Computed values

* magnesium cadmium zinc sulfide (MgCdZn4S6) [No. 156]: PBEsol harmonic average of the effective mass of holes over crystal directions 0.568 m₀, modulus of rigidity (Hill average) 26.25 GPa, VRH Young's modulus 70.01 GPa, C11 105.8 GPa, C12 53.58 GPa
* La-Sc-Zn compound LaScZn4 [No. 191]: r2SCAN+SOC calculated energy band gap 0.00 eV